First-principles data

Calculations on an O vacancy near the interface of Al2O3 on Al0.25Ga0.75N(0001) (3.6 Å into the amorphous Al2O3 from interface 1, the Ga face, (0001), of Al0.25Ga0.75N against Al2O3, at a site bonded to 3 Al) with HSE06 (remark: one site in one model; a metastable level; includes a wider rearrangement of the stack; not converged with the cell's size; a lower structure may be missing; this method missed its lab check) yield a transition level above valence band of Al0.25Ga0.75N (+2/+1) of 3.09 eV, a transition level below conduction band of Al0.25Ga0.75N (+2/+1) of 0.62 eV, a transition level above valence band of amorphous Al2O3 (+2/+1) of 3.60 eV and a transition level below conduction band of amorphous Al2O3 (+2/+1) of 1.84 eV.